Calculated properties

formula; symmetry; case; measured; functional; remark; result
orthorhombic RhAl3; No. 63; -; -; DFT (LDA); doubtful: it includes the strain energy of another functional's geometry; formation energy from the elements -0.66 eV per atom
tetragonal FePd3; No. 139; -; FePd3 (Cu3Au type, Pm-3m): saturation moment per atom = 1.1 μB (polycrystal, atomically ordered, extrapolated to 0 K, magnetisation); DFT-PBEsol; -; magnetic moment per atom 1.00 Bohr magnetons per atom
tetragonal TaW7; No. 123; -; -; DFT-HSE06; -; frequency of the lowest Γ-point optical mode (negative values denote imaginary frequencies) 131.9 cm^-1
trigonal SrRuIrSe6; No. 149; -; -; DFT-PBEsol; -; average volume per atom 22.5 Å³/atom
rhombohedral FrPbF3; No. 161; -; -; N12; -; average volume per atom 22.6 Å³/atom
Y4Se3S3; Pmc21; -; -; DFT-PBEsol; -; "S-wave velocity of the polycrystalline material 2.658 km s⁻¹; Debye temperature Θ_D from the average sound velocity 313.6 K"
Y2IrGa3; Cm; -; -; PET-OMAD-S (machine-learned potential); -; "G_H 42.56 GPa; Hill-averaged Young's modulus 111.1 GPa; polycrystalline Poisson's ratio ν (Hill average) 0.305; v_L (polycrystal) 4.257 km s⁻¹; S-wave velocity of the polycrystalline material 2.255 km s⁻¹; Debye temperature Θ_D from the average sound velocity 280.5 K"
tetragonal Cd2GeSiAs4; No. 82; -; -; DFT-PBEsol; -; formation energy from the elements -0.08 eV per atom
rhombohedral NaIH6; No. 166; -; -; vdW-DF-C09; -; average volume per atom 18.7 Å³/atom
rhombohedral Mg5ZnO6; No. 155; biaxially strained by +1% in the (0001) plane, cell otherwise fixed; -; DFT-r2SCAN; -; "mean NN distance 2.024 Å; minimum distance from Mg to its nearest neighbors 2.021 Å; longest center-to-vertex distance in the Mg coordination polyhedron 2.105 Å"
orthorhombic Ta3WCo2; No. 42; under biaxial strain of +1.5% in the (001) plane; -; DFT-r2SCAN; -; frequency of the lowest Γ-point optical mode (negative values denote imaginary frequencies) 84.29 cm^-1
tetragonal Mg2CdZnS4; No. 115; -; -; MACE-MPA-0 (machine-learned potential); without LO-TO splitting; top zone-centre optical mode 383 cm^-1
orthorhombic iodine monobromide; No. 63; -; -; optB88-vdW; doubtful: it relaxed to a cell whose proportions differ from the given one's by over 8%; average volume per atom 38.1 Å³/atom
trigonal Pt3Ag2Cu; No. 164; uniaxial [11-20] strain of +2%; -; DFT-r2SCAN; -; "lattice parameter a 2.768 Å; length of lattice vector c 13.67 Å; ρ_calc 15.62 g/cm3; mean NN distance 2.693 Å; minimum distance from Pt to its nearest neighbors 2.619 Å; longest center-to-vertex distance in the Pt coordination polyhedron 2.885 Å"
hexagonal AgCuFe2O4; No. 187; -; -; PET-OMat-S (machine-learned potential); -; "G_H 71.10 GPa; Hill-averaged Young's modulus 180.8 GPa; elastic modulus C11 261.8 GPa; elastic modulus C12 48.60 GPa; elastic modulus C13 47.60 GPa; elastic modulus C33 392.4 GPa"
cubic Sr3CaSe4; No. 221; -; -; DFT-PBEsol; -; bulk modulus 47 GPa
monoclinic Al4GeO8; No. 12; uniaxial [100] strain of -2%; -; MACE-MPA-0 (machine-learned potential); -; "total energy per atom referenced to zero strain 2.084 meV per atom; uniaxial normal stress (compression negative) -3.153 GPa"
orthorhombic BaMgO2; No. 63; -; -; DFT-r2SCAN; -; CBM effective mass 0.56 m₀
tetragonal HfZrPd2Cu2Al2; No. 115; -; -; DFT-PBEsol; without LO-TO splitting; top zone-centre optical mode 275 cm^-1
SrAgNiZn; R3m; -; -; DFT-r2SCAN; -; "electronic DOS in a window of about ±0.2 eV centered on the Fermi energy 0.497 states/eV per atom; average Fermi velocity 5.104 10⁵ m/s; directionally averaged bare plasma frequency 4.287 eV; free-carrier plasma energy in the ab plane 4.989 eV; c-axis Drude plasma frequency 2.314 eV; ρ_0λ averaged over transport directions 15.92 10⁻¹⁶ Ω m²"
tetragonal Ca2Au2SeTeF2; No. 99; -; -; DFT-r2SCAN; doubtful; "⟨ε_∞⟩ 7.391; direction-averaged n(0) 2.719"
tetragonal NiFe2ZnN; No. 123; -; -; MACE-MPA-0 (machine-learned potential); -; frequency of the lowest Γ-point optical mode (negative values denote imaginary frequencies) 91.06 cm^-1
orthorhombic AsPO4; No. 63; -; -; SevenNet-l3i5 (machine-learned potential); -; formation energy from the elements -1.69 eV per atom
tetragonal SZO; -; -; -; vdW-DF3-opt1; -; calculated energy gap 3.73 eV
trigonal NbMoSe3Te; No. 156; -; -; DFT-HSE06; doubtful: it includes the strain energy of another functional's geometry; formation energy from the elements -0.72 eV per atom
Nb4Mo; I4/m; -; -; DFT-PBEsol; -; "elastic modulus C33 297.9 GPa; elastic modulus C44 26.44 GPa; directionally averaged bare plasma frequency 7.720 eV; free-carrier plasma energy in the ab plane 7.414 eV; c-axis Drude plasma frequency 8.297 eV; ρ_0λ averaged over transport directions 5.230 10⁻¹⁶ Ω m²"
Zr2Nb2CB3; Cmmm; -; -; DFT-PBEsol; -; Debye temperature Θ_D from the average sound velocity 646.5 K
wurtzite HgS; P63mc; -; HgS (red HgS, P3121): band gap = 2.1 eV; AM05; -; calculated energy gap 0.00 eV
Li2GaScO4; P2/m; -; -; DFT-PBEsol; -; "frequency of the lowest Γ-point optical mode (negative values denote imaginary frequencies) 126.3 cm^-1; ⟨ε_∞⟩ 4.051; direction-averaged n(0) 2.013"
SeAs2O6F2; P-3; -; -; rVV10; -; "elastic modulus C33 35.22 GPa; elastic modulus C44 14.07 GPa; highest Gamma-point phonon wavenumber of the calculated cell 783.3 cm^-1; polycrystalline Poisson's ratio ν (Hill average) 0.240"
trigonal Pb3Sn3S4Se2; No. 156; uniaxial [0001] strain of +2%; -; DFT-PBEsol; without LO-TO splitting; top zone-centre optical mode 230 cm^-1
In2AlGaP2Sb2; Cm; -1.6% biaxial strain in the (010) plane; -; DFT-PBEsol; without LO-TO splitting; top zone-centre optical mode 373 cm^-1